Within r2SCAN meta-GGA, interstitial-C-containing asymmetric Σ27 GB in bcc Mo, planes (1 -4 1)/(-11 -4 5), misorientation angle 35.4° (site ranked 50 of 67 from the most stable by a learned potential, 0.79 solute atoms per nm²) is found to have a shortest carbon-molybdenum distance of 1.97 Å, a q_Bader(C solute) of -1.55 e and a C solute Voronoi volume of 9.3 Å3.